DFT results

Task: estimate the r²SCAN+rVV10 result for Cr3O5 in Cmcm.
Answer: B_0 206 GPa

Task: estimate the r²SCAN+rVV10 result for Zn2Pt2W3MoS16 in Cmm2.
Answer: B_0 18 GPa